Calculated properties

* tetragonal Hf1 In1 Rh4 Zn2 (space group P4/mmm): DFT-r2SCAN interband ε2 (3 eV) 15, interband ε2 (5 eV) 9.2
* rhombohedral Rh4 Sc1 Sn2 (space group R-3m): DFT-r2SCAN interband ε2 (3 eV) 17, interband ε2 (5 eV) 7.4
* tetragonal Al1 Cu3 Y2 Zn4 (space group P-4m2): DFT-r2SCAN interband ε2 (0.5 eV) 107, interband ε2 (0.75 eV) 50, interband ε2 (1 eV) 29, interband ε2 (1.25 eV) 20, interband ε2 (1.5 eV) 11, interband ε2 (2 eV) 7.0
* RhPdCuGe (space group F-43m): DFT-r2SCAN interband ε2 (3 eV) 9.0, interband ε2 (5 eV) 5.0
* hexagonal Al1 C2 Nb4 Sn1 (space group P-6m2): DFT-r2SCAN interband ε2 (0.5 eV) 44, interband ε2 (0.75 eV) 38, interband ε2 (1 eV) 40, interband ε2 (1.25 eV) 27, interband ε2 (1.5 eV) 17, interband ε2 (2 eV) 17
* tetragonal Mn1 V2 W1 (space group P4/mmm): DFT-r2SCAN interband ε2 (3 eV) 23, interband ε2 (5 eV) 14
* NdCo2B2 (space group I4/mmm): DFT-r2SCAN interband ε2 (3 eV) 8.5, interband ε2 (5 eV) 7.2
* La2Ru2Sn (space group C2/c): DFT-r2SCAN interband ε2 (0.5 eV) 44, interband ε2 (0.75 eV) 42, interband ε2 (1 eV) 32, interband ε2 (1.25 eV) 32, interband ε2 (1.5 eV) 34, interband ε2 (2 eV) 24
* orthorhombic B4 Mn1 Mo3 (space group Pmm2): DFT-r2SCAN interband ε2 (0.5 eV) 69, interband ε2 (0.75 eV) 53, interband ε2 (1 eV) 46, interband ε2 (1.25 eV) 36, interband ε2 (1.5 eV) 32, interband ε2 (2 eV) 23
* hexagonal Mn3 Mo4 (space group P6/mmm): DFT-r2SCAN interband ε2 (3 eV) 23, interband ε2 (5 eV) 14
* LaIrCuAl5 (space group Imm2): DFT-r2SCAN interband ε2 (3 eV) 13, interband ε2 (5 eV) 8.6
* LuSn2 (space group Cmcm): DFT-r2SCAN interband ε2 (3 eV) 15, interband ε2 (5 eV) 7.9